Formula; Symmetry; Theory; Bulk modulus [GPa]
CuSrBaO3; Imm2; DFT-r2SCAN; 98